When a vacancy on O's site in ZnInGaO4 [R3m] (ordered model, (1 Ga + 3 In)-coordinated O site, neutral) is calculated with r²SCAN + T-matrix (remark: not checked against measurements; the real, disordered material conducts heat much less well; a lower structure may have been missed; this charge state may not be the stable one), the lowest resonant phonon-scattering frequency, sharp or broad, from the scattering phase shifts is 2.1 THz. When a perovskite (SrZrO₃)_8 cell with 1 O missing and Er occupying 2 of the Zr positions (lowest-energy configuration found, zero stress, space group Pm, pseudocubic axes a ≤ b ≤ c, single-domain response at 0 K and constant strain) is calculated with r²SCAN+rVV10 with PBEsol's Born charges and ε∞ (remark: not checked against measurements; the cell is polar, so this may be a frozen ferroelectric's response), the relative permittivity ε_r in the a direction from the D–E chord between ±1 MV/cm is 35.4, the induced polarization P_ind (1 MV/cm, E ∥ a) is 3.04 μC/cm² and the volumetric energy density on charging to 1 MV cm⁻¹ along a is 1.51 J/cm³. We ran DFT (PBEsol) on a single Cr adatom on Si(100)-(2×1):Cl (1 Cl per Si dimer atom) (remark: the same calculation in r2SCAN+rVV10 missed its lab check on metal adatoms; the adatom is metastable, as it's lower once it enters or rearranges the surface) and found that its E_ad, free-atom reference (negative for exothermic adsorption) is -2.398 eV. When tetragonal titanium(IV) oxide (TiO₂) [I4₁/amd, no. 141] (anatase, (010)[100] shear, remaining stresses relaxed to zero) is calculated with DFT (r2SCAN), the minimum acoustic wave modulus ρv_min² (14% shear strain) is 34.8 GPa. When the gas-phase reaction Ru(C2H5)Cp(CO)2 + Si(O)(OSiH3)2 → Ru(OSi(OSiH3)2(CH2CH3))Cp(CO)2 (second reactant: a molecular model of a silanone, which is an Si=O; surface modeled: silica) is calculated with transition-state theory with Eckart tunneling on r²SCAN-D4//ωB97X-D3(BJ) (remark: not checked against measurements; overstated, as the saddle lies below the reactants), the common logarithm of the high-pressure limiting rate coefficient in cm³ molecule⁻¹ s⁻¹ at 100 °C is -18.0, the common logarithm of the high-pressure limiting rate coefficient in cm³ molecule⁻¹ s⁻¹ at 200 °C is -17.7, the common logarithm of the high-pressure limiting rate coefficient in cm³ molecule⁻¹ s⁻¹ at 300 °C is -17.5 and the common logarithm of the high-pressure limiting rate coefficient in cm³ molecule⁻¹ s⁻¹ at 400 °C is -17.3. When a free-standing 2.2 nm thick (100) film of cubic tantalum(III) nitride (TaN) [Fm-3m, no. 225] (thickness of 10 atomic planes) is calculated with PBEsol on rescaled r²SCAN geometries (remark: not checked against measurements), the excess energy with respect to bulk at 0 K is 0.045 eV per atom and the excess energy per unit nominal surface area at 0 K is 0.76 J m-2. When the Ti-F pair (Ti on Mo's site and F off-centre on a vacant Mo site) in cubic molybdenum (Mo) [Im-3m, no. 229] (supercell, N_sites = 108) is calculated with DFT (r2SCAN) (remark: not checked against measurements; may include binding to the vacancy beside F; only an order of magnitude, with no vibrational entropy), the equilibrium log₁₀[c_pair/(c_1 c_2)] in dilute solution at 100 °C (c_1 and c_2 for unpaired atoms, all concentrations per host atom) is 6.0 and the equilibrium log₁₀[c_pair/(c_1 c_2)] in dilute solution at 400 °C (c_1 and c_2 for unpaired atoms, all concentrations per host atom) is 3.6. When Zn diffusion by exchange with a vacancy in trigonal Al₃Ni₂ [P-3m1, no. 164] (substitutional on the Al site, paired with an Al vacancy, chemical potentials limited by the elemental phases or spontaneous vacancy formation, competing compounds neglected) is calculated with RPBE on r²SCAN geometries (remark: the same calculation in r2SCAN missed its lab check; an upper bound; diffusion in real samples may be far faster), the Q with thermal equilibrium vacancies (Ni-rich limit) is 2.45 eV and the Q with thermal equilibrium vacancies (Al-rich limit) is 3.44 eV. When a methylcyclopentadienyl (MeCp) adlayer on the (100) face of iridium (cell cross-section 1.19 nm^2) is calculated with r²SCAN+rVV10//rev-vdW-DF2 (remark: not checked against measurements), the E_form per adsorbate (mean, 0.8 nm⁻², reference states CH₄(g), H₂(g)) is 3.74 eV, the E_form per adsorbate (mean, 1.7 nm⁻², reference states CH₄(g), H₂(g)) is 3.79 eV, the E_form per adsorbate (mean, 2.5 nm⁻², reference states CH₄(g), H₂(g)) is 4.02 eV and the E_form per adsorbate (mean, 3.4 nm⁻², reference states CH₄(g), H₂(g)) is 4.35 eV. When an O vacancy (charge +1; the missing O was bonded to 1 Ga and 2 Zn; nearest metals Zn at 1.6 Å, Zn at 2.0 Å, Ga at 2.8 Å, Ga at 3.2 Å and Ga at 3.4 Å) in Ga-Zn-O in the amorphous phase (Ga:Zn at. ratio 1:1) is calculated with hybrid DFT (HSE06) (remark: not checked against measurements; a learned potential made the glass), the relative energy referenced to the average of the two adjacent charge states (if positive, not stable at any Fermi level) is 1.18 eV. We ran DFT (r2SCAN) on substitutional Ge on the Ga site paired with interstitial N in wurtzite gallium mononitride [P6₃mc, no. 186] (most favourable atomic arrangement for each defect charge) (remark: the pair may not be bound; not checked against measurements) and found that its Ω_rel for q = +2 with E_F at the valence-band maximum is 13.5 Å^3, its relaxation volume for q = +2, E_F at the CBM is 24.9 Å^3, its gradient of formation energy against tensile biaxial strain, (001) plane, charge +2, p-type limit (E_F at VBM) is -297 meV/%, its rate of change of the formation energy with uniaxial-stress tensile strain along [100], q = +2, Fermi energy at the valence band edge, lowest value over orientations is -120 meV/% and its upper limit over orientations of the formation energy vs. tensile strain slope, uniaxial stress along [100], charge +2, Fermi energy at the valence band edge is -62 meV/%. When Ir migration by the vacancy mechanism in Ru2Al3 [I4/mmm] (on Al's site, paired with a vacancy of Al) is calculated with DFT (r2SCAN), the Q_B(Ir, TS) from Bader charge analysis is -2.05 e, the local magnetic moment on Ir in the transition state is 0 μB, the V_rel (saddle point) is -5.0 Å^3, the d_min(Ir-Al) at the TS is 2.49 Å and the d_min(Ir-Ru) at the TS is 2.60 Å.